| Compound | Case | Functional | Remark | Result |
|---|---|---|---|---|
| RhCl(CO)* → Rh(CO)* + Cl* on Rh(211) | - | optB88-vdW//rev-vdW-DF2 | the same calculation in rev-vdW-DF2 missed its lab check | energy barrier for the surface reaction from the adsorbed initial state 0.15 eV |
| splitting of SiI3N(CH3)2* into N(CH3)2* and SiI3* on the tetragonal WSi2(112) surface with silicon as the outermost layer | - | RPBE//rev-vdW-DF2 | only an estimate, as no saddle converged; further bonds break past the saddle; the reactant is unbound in this method, so this means little | energy barrier for the surface reaction from the adsorbed initial state 0.26 eV |
| MoH2* → MoH* + H* on Mo(111) | - | RPBE//rev-vdW-DF2 | - | energy barrier for the surface reaction from the adsorbed initial state 0.32 eV |
| elementary step Rh(CH2CHCH2)3* → Rh(CH2CHCH2)2(CH2CCH2)* + H* on the Si-terminated (011) surface of MnP-type RhSi (axes b < a < c) | - | RPBE//rev-vdW-DF2 | - | energy barrier for the surface reaction from the adsorbed initial state 1.13 eV; ETS − E(gas-phase reactant) 0.94 eV |
| HCHO* → HCO* + H* on Cu(111) | - | optB88-vdW//rev-vdW-DF2 | the same calculation in rev-vdW-DF2 missed its lab check | energy barrier for the surface reaction from the adsorbed initial state 0.81 eV; ETS − E(gas-phase reactant) 0.52 eV |
| elementary step SiCl2I2* → SiClI2* + Cl* on the Ni-terminated (100) surface of δ-Ni2Si (axes b < a < c) | - | rev-vdW-DF2 | this method missed its lab check; the saddle is mainly another motion than the bond's breaking | energy barrier for the surface reaction from the adsorbed initial state 0.28 eV; ETS − E(gas-phase reactant) -1.41 eV |
| CHCHCHCHCH* → CHCHCHCHC* + H* on W(110) | - | optB88-vdW//rev-vdW-DF2 | the same calculation in rev-vdW-DF2 missed its lab check | energy barrier for the surface reaction from the adsorbed initial state 0.35 eV |
| CH3CH(a) → CH2CH(a) + H(a) on the Al-terminated (110) face of Al3Ti | - | optB88-vdW//rev-vdW-DF2 | the same calculation in rev-vdW-DF2 missed its lab check | energy barrier for the surface reaction from the adsorbed initial state 1.13 eV |
| the reaction CH3NH* → CH3N* + H* on Ni/Si-terminated NiSi(111) | - | optB88-vdW//rev-vdW-DF2 | the same calculation in rev-vdW-DF2 missed its lab check | energy barrier for the surface reaction from the adsorbed initial state 0.78 eV |
| dissociation of adsorbed cyclo[CH(SiCl3)CHCHCHCH] into adsorbed Cp and adsorbed SiCl3 on Si-terminated C54-TiSi2(111) | - | optB88-vdW//rev-vdW-DF2 | the same calculation in rev-vdW-DF2 missed its lab check; a lower path, on which other bonds change too, may exist | energy barrier for the surface reaction from the adsorbed initial state 1.25 eV; ETS − E(gas-phase reactant) 0.35 eV |
| surface reaction Rh(CH2CHCH)(CO)2_ads → Rh(CO)2_ads + CH2CHCH_ads at the Al/Rh-terminated (110) surface of RhAl | - | r2SCAN+rVV10//rev-vdW-DF2 | the same calculation in rev-vdW-DF2 missed its lab check; the saddle has no imaginary mode on a rigid slab | energy barrier for the surface reaction from the adsorbed initial state 0.41 eV |
| reaction Al(Me-amd)(CH3)2* → Al(CH3)2* + Me-amd* on Al-terminated RuAl(100) | Me-amd: N,N'-dimethylacetamidinate | optB88-vdW//rev-vdW-DF2 | the same calculation in rev-vdW-DF2 missed its lab check | energy barrier for the surface reaction from the adsorbed initial state 0.78 eV; ETS − E(gas-phase reactant) -1.16 eV |
| the reaction CCC* → C2* + C* on Ir(211) | - | optB88-vdW//rev-vdW-DF2 | the same calculation in rev-vdW-DF2 missed its lab check; the barrier may be too low, as DFT didn't follow the whole path | energy barrier for the surface reaction from the adsorbed initial state 1.38 eV |
| elementary step MoO2N* → MoO2* + N* over Mo/N-terminated β-Mo2N(001) | - | r2SCAN+rVV10//rev-vdW-DF2 | the same calculation in rev-vdW-DF2 missed its lab check | energy barrier for the surface reaction from the adsorbed initial state 0.90 eV |
| decomposition of adsorbed CH3NH2 to adsorbed CH3NH and adsorbed H on the silicon-terminated (10-11) face of hexagonal MoSi2 | - | rev-vdW-DF2 | this method missed its lab check | energy barrier for the surface reaction from the adsorbed initial state 0.94 eV; ETS − E(gas-phase reactant) -0.35 eV |
| reaction Ti(N(CH3)2)* → Ti(CH3NCH2)* + H* on N/Ti-terminated TiN(100) | - | RPBE//rev-vdW-DF2 | the barrier may be too low, as DFT didn't follow the whole path; the top lies below the separated reactants or products | energy barrier for the surface reaction from the adsorbed initial state 0.46 eV |